According to r²SCAN-D4//ωB97X-D3(BJ), gaseous Te(SH)2 (name: bis(sulfanyl)tellurium) (remark: not checked against measurements) has an IP_vert of 8.68 eV, a first adiabatic ionization energy of 8.16 eV, an adiabatic electron affinity Eea of 1.58 eV and a vertical electron detachment energy of the anion of 2.58 eV.
According to r2SCAN, monoclinic P21/c ZrO2 with 6.25% cation-site Ag doping and 4.69% of O sites vacant for charge compensation (0 GPa, Zr30Ag2O61 quasirandom supercell, single configuration) has a one third of the trace of the static dielectric tensor at fixed strain of 19.5, an ε_min^S (static, smallest principal value) of 16.7, an ε2^S (static, ε1^S ≤ ε2^S ≤ ε3^S, principal values) of 20.5 and a largest principal static relative permittivity ε^S of 21.3.
At the r²SCAN+rVV10//rev-vdW-DF2 level, *CHCCHCHCCH → *CHCCHCHCC + *H over Ru(10-11) (remark: the same calculation in rev-vdW-DF2 missed its lab check) shows an activation energy (Ea) relative to the adsorbed reactant state of 0.64 eV and a transition-state energy relative to the gas-phase reactant of -6.85 eV.
According to transition-state theory on HSE06-D3(BJ)//r²SCAN+rVV10 with a ωB97M-V cluster correction, the etch step (*Si)SiF3 + *Ge-F → *Si + *Ge + SiF4(g) (SiF4 leaving, with a neighbour's F; once the site has reacted with 2 F2; Ge in place of one of the site's Si neighbours) on Si(100)-(2×1), with one F on each dimer atom (1.18 nm² cell) (remark: r2SCAN+rVV10 missed its lab check on barriers) has a log10 of the barrier-crossing rate constant in s⁻¹ at 25 °C of -0.6, a log10 of the barrier-crossing rate constant in s⁻¹ at 250 °C of 5.3 and a log10 of the barrier-crossing rate constant in s⁻¹ at 600 °C of 8.5.
At the rev-vdW-DF2 level, CH3CH(CH2)NC(CH3)NCH(CH3)CH3 adsorbed on CoSi(100) exposing both Co and Si atoms shows a net Bader charge of the adsorbate of -1.25 e, a work function change upon adsorption at one adsorbate per 1.56 nm² of -0.96 eV and a highest-frequency harmonic mode of the adsorbate of 3112 cm^-1.
At the RPBE//rev-vdW-DF2 level, *CHC(C)O → *CC(C)O + *H over Mo(111) shows an activation energy (Ea) relative to the adsorbed reactant state of 1.36 eV.
According to HSE06 + transition-state theory with a kT/h prefactor, trivalent Si center back-bonded to two Si atoms and one O atom near the Si(001)/SiO2 interface (1.2 Å into the Si from interface 1, total charge 0, reaction: Si-H + HF → Si-F + H2) (remark: one path at one site in one model; not checked against measurements) has a log10 kr (s⁻¹, ZPE-corrected, T = 125 °C) of -17.7 and a log10 kr (s⁻¹, ZPE-corrected, T = 400 °C) of -5.0.
According to DD-PBE0 on HSE06 geometries, interstitial H next to interstitial N in monoclinic HfO2 (P21/c) (charge +1, spin 1/2, about C1 symmetry) (remark: this charge is never the stable one) has a net unpaired spin on all hydrogen atoms combined of 0.04 electrons, a net unpaired spin on all hafnium atoms combined of 0.00 electrons, a net unpaired spin on all nitrogen atoms combined of 0.62 electrons and a net unpaired spin on all oxygen atoms combined of 0.34 electrons.
At the LAK + Boltzmann transport with a constant mean free path level, phi-AgIn2 (I4/mcm, #140) (r2SCAN-relaxed structure) (remark: the same calculation in r2SCAN missed its lab check; the mean Hall coefficient's sign depends on the scattering that is assumed) shows a normal Hall coefficient at 295 K (low field along a, negative for n-type conduction) of 0.935 ×10⁻¹⁰ m³/C, a RH (ordinary, B → 0, B ∥ c, T = 295 K, negative if electron-like) of -0.261 ×10⁻¹⁰ m³/C and an orientationally averaged weak-field ordinary Hall coefficient at 295 K of 0.536 ×10⁻¹⁰ m³/C.
At the HISS + one-dimensional multiphonon theory with HSE06 coupling level, S on Si's site in 4H-SiC (P63mc) (on the quasi-cubic site of Si, net spin 0 μB at charge 0 and 1 μB at charge -1, in a metastable form at charge 0) (remark: such values missed their lab check badly, and real capture can be far faster) shows a direct nonradiative multiphonon electron capture cross section at T = 300 K, initial charge state 0 of 1.4e-14 cm².
At the optB88-vdW//rev-vdW-DF2 level, the reaction CH3CHCH* → CH2CHCH* + H* on Hf/N-terminated HfN(100) (remark: the same calculation in rev-vdW-DF2 missed its lab check; the program warned about an electronic state) shows an activation energy (Ea) relative to the adsorbed reactant state of 1.17 eV.
At the CCSD(T)//PBE0-D3(BJ) level, the gas-phase reaction Al(N(CH3)2)3 → Al(N(CH3)2)2 + N(CH3)2 (remark: not checked against measurements) shows a heat of reaction, ΔH, at 298 K of 390.1 kJ/mol.
According to LAK with a full core hole on r²SCAN geometries, an O atom (neighbours Ga at 1.85 Å (which has 4 O), Zn at 1.94 Å (4 O), In at 2.17 Å (5 O), In at 2.31 Å (5 O)) in low-density amorphous InGaZnO4 (4.75 g/cm³) (non-defective cell, melt-quench realization 4, spectrum broadened by 1 eV, photon energies calibrated using the experimental ZnO peak) (remark: not checked against measurements; a learned potential made the glass) has an O K-edge XAS peak cross-section (1st of 2 peaks) of 0.97 Mb and an O K-edge XAS peak cross-section (peak 2 of 2) of 1.16 Mb.
According to r2SCAN, an O atom (bonded to 4 In; 2.56 Å from the defect) at an O vacancy (charge 0; the missing O was bonded to 2 In and 2 Zn; nearest metals In at 1.4 Å, Zn at 1.8 Å, Zn at 2.6 Å, In at 2.6 Å and Zn at 3.1 Å) in amorphous oxide with a metal composition of In:Ga:Zn = 5:1:3 (remark: such values missed their lab check; a learned potential made the glass) has a ¹⁷O QCC (C_Q) of 4.64 MHz and an EFG asymmetry parameter η of 0.23.
At the optB88-vdW//rev-vdW-DF2 level, adsorbed MoF6 on Si-terminated Mo5Si3(110) (remark: the same calculation in rev-vdW-DF2 missed its lab check on binding energies) shows a G_ads (harmonic), 10 Pa, 200 °C of -0.60 eV, a G_ads (harmonic), 10 Pa, 300 °C of -0.38 eV and a G_ads (harmonic), 10 Pa, 400 °C of -0.15 eV.
According to r²SCAN+rVV10, layered hexagonal phase of AlN with a boron cation fraction of 20.8%, constrained to stay flat (0 GPa, Al38B10N48 quasirandom supercell, single configuration) has an average Bader charge of Al of 2.52 e, an average Bader charge of B of 2.25 e and an average Bader charge of N of -2.46 e.
At the r2SCAN level, a single oxygen vacancy with an added NH unit near the amorphous Al2O3/amorphous InGaZn4O7 heterointerface (distance from interface 1 into the amorphous Al2O3: 0.1 Å) (remark: one site in one model; a nearby site is lower; a lower state of another sort isn't counted; a lower structure may be missing; includes a wider rearrangement of the stack; not checked against measurements) shows a binding energy (positive if bound) relative to a free NH radical, charge +2 before and after of 2.91 eV and an energy released on binding a free NH radical with the Fermi level at the top of the amorphous InGaZn4O7 valence band of 2.91 eV.
According to transition-state theory on HSE06-D3(BJ)//r²SCAN+rVV10, the reaction Ru(cymene)(chd) → Ru(cymene)* + chd (Ru(cymene)(chd) = (1,3-cyclohexadiene)(p-cymene)ruthenium) on methylated amorphous SiO2 as a model for SiOCH, with 2.8 Si–CH3 nm⁻² and 1.4 OH nm⁻² (A = 1.45 nm², P = 10 Pa) (remark: r2SCAN+rVV10 missed its lab check on sticking probabilities; a higher saddle may lie on the way; a lower path may exist; an upper limit; one patch of a glass that a learned potential made; the slab may have a lower form; with estimated vibrations) has a base-10 logarithm of the unimolecular rate constant from the adsorbed state in s⁻¹ at 250 °C of -24.1.
At the r²SCAN+rVV10 level, wurtzite AlN with Sc on 16.7% of the cation sites ((0001) film at +3% biaxial strain, one quasi-random Al40Sc8N48 cell, lowest unconstrained path found for polarization reversal in 48 formula units) (remark: not checked against measurements) shows a polarization reversal barrier of 60.0 meV per formula unit.
According to HSE06 ΔSCF on r²SCAN geometries, an O atom (neighbours Ga at 1.91 Å (which has 4 O), Ga at 1.98 Å (4 O), In at 2.23 Å (5 O), In at 2.27 Å (5 O)) in amorphous ternary oxide containing indium and gallium in a mole ratio of 3 to 1 (defect-free quenched configuration #1) (remark: not checked against measurements; a learned potential made the glass) has an O 1s core-level shift (CLS) from the mean O binding energy in the pristine film of 0.96 eV.
According to r2SCAN, an In atom (bonded to 6 O; 3.71 Å from the defect) at interstitial H (charge -1; as H on metal; nearest metals Zn at 1.7 Å, Zn at 1.9 Å, In at 2.2 Å, Zn at 2.7 Å and Ga at 3.5 Å) in amorphous oxide with a metal composition of In:Ga:Zn = 1:1:2 (remark: such values missed their lab check, which had only other elements; a learned potential made the glass; usually not the lowest form at this charge) has a quadrupole coupling constant C_Q of ¹¹⁵In of 189 MHz and an EFG asymmetry parameter η of 0.49.
At the r²SCAN+rVV10 level, H2O adsorbed on a full inhibitor layer of acetylacetone (enol) (bound by Hacac + OH* → C5H7O2* + H2O; 3.6 per nm²) on a-Al2O3 with a surface OH coverage of 7.2 per nm² (simulation cell cross-section 1.11 nm²) (remark: one patch of a glass that a learned potential made; the slab has a lower form) shows a shortest O–H distance between the molecule and the surface (O in the molecule, H in the surface) of 1.71 angstrom, a shortest H–O distance between the molecule and the surface (H in the molecule, O in the surface) of 1.73 angstrom and a Bader charge of the adsorbate of 0.00 e.
According to ωB97M-V//ωB97X-D3(BJ), the dissociation of gaseous CF3CN⁺ into CF2CN and F⁺ (parent molecule: trifluoroacetonitrile) (remark: not checked against measurements) has a dissociation energy at 0 K of 8.89 eV.
According to vdW-DF2, H2O2 adsorbed on TiN(111) whose next N layer is made up entirely of O, with one H per three O, attached to O (adsorbed without dissociation, 1.08/nm²) (remark: not checked against measurements; an idealized termination; at best metastable, as a reacted form is lower in r2SCAN+rVV10) has an adsorption energy E_ads (negative = exothermic) of -0.68 eV.